* K2CeTe3O12 in R-3m: DFT-r2SCAN number of 3p electrons per potassium atom in filled states 6.0, VBM-referenced center of mass of the occupied K 3p partial DOS -12.02 eV, number of 5d electrons per cerium atom in filled states 1.4, VBM-referenced center of mass of the occupied Ce 5d partial DOS -2.80 eV, number of 4f electrons per cerium atom in filled states 0.9, VBM-referenced center of mass of the occupied Ce 4f partial DOS -1.18 eV
* Na4Zr2Si3O12 in R-3c: DFT-r2SCAN number of 4d electrons per zirconium atom in filled states 1.8, VBM-referenced center of mass of the occupied Zr 4d partial DOS -3.39 eV, number of 3p electrons per silicon atom in filled states 0.9, VBM-referenced center of mass of the occupied Si 3p partial DOS -3.80 eV, number of 2p electrons per oxygen atom in filled states 5.1, VBM-referenced center of mass of the occupied O 2p partial DOS -2.23 eV